Calculated properties

* trinickel disulphide, (10-11) slab, approx. thickness 8 Å, V instead of the outermost Ni: r²SCAN calculated VBM–CBM gap 0.00 eV
* ordered W0.5Mo0.5O3 (space group Pmc21, #26), two-dimensional (2D) nanosheet, layer count 1: LDA (remark: doubtful) electron affinity χ 7.95 eV
* NiBiP (space group Pca21), (100) surface, 12.0 Å film: GGA-PBEsol γ_surf 0.48 J/m²
* AgCu2AuSn2 (space group I4mm), (100) surface, 6.2 Å film: GGA-PBEsol (remark: doubtful) density of states within about 0.2 eV of the Fermi energy 0.383 states/eV per atom
* ordered Sn0.75Ge0.25O2 (space group Cmmm, #65): GGA-PBE calculated width of the largest electronic gap close to E_F 0.610 eV, calculated energy gap between occupied and unoccupied states 0.610 eV
* (0001)-oriented Mn3Pt surface (space group P63/mmc, #194), 8.0 Å thick film: PET-OMat-S (machine-learned potential) γ_surf 2.18 J/m²
* titanium nickel stannide (space group I-4m2, #119), Cu incorporated on the Ni sublattice (CuNi), +0.75% biaxial strain in the (001) plane, 1/8 doping: GGA-PBE ΔE_sub 1.14 eV
* La3Al11 (space group C2/m, #12), Sc incorporated on the La sublattice (ScLa) (site 2 of 2), substituted fraction x = 1/6: GGA-PBE density of states within about 0.4 eV of the Fermi energy 0.349 states/eV per atom
* SrPbNb2O6 (space group Fm-3m, #225), Sb incorporated on the Pb sublattice (SbPb), substituted fraction x = 1/4: LDA (remark: doubtful: it includes the strain energy of another functional's geometry) ΔE_sub 2.33 eV
* Cu2SnS3 (space group Cc), (010) surface, 5.6 Å film: LDA γ_surf 0.61 J/m²
* CaHfIrZn (space group F-43m, #216): RPBE density of states within about 0.2 eV of the Fermi energy 0.548 states/eV per atom, average Fermi velocity 5.451 10⁵ m/s
* fluorite-type cobalt disilicide (space group Fm-3m, #225): PW91 density of states within about 0.4 eV of the Fermi energy 0.362 states/eV per atom
* (110)-oriented ordered Sn0.5Si0.5C surface (space group I-42d, #122), 6.7 Å thick film: rev-vdW-DF2 calculated smallest valence-to-conduction band gap at the same k-point 0.518 eV
* TaMo (space group Cmmm, #65), Nb incorporated on the Mo sublattice (NbMo), 12.5% Nb-doped: GGA-PBEsol density of states within about 0.4 eV of the Fermi energy 0.775 states/eV per atom
* TaAsP (space group C2/m, #12), neutral P-on-As antisite defect (PAs), 36-atom simulation cell: GGA-PBEsol density of states within about 0.4 eV of the Fermi energy 0.136 states/eV per atom
* (11-20)-oriented IrPd2NiSi2 surface (space group P3m1, #156), 4.0 Å thick film: GGA-PBEsol γ_surf 1.90 J/m²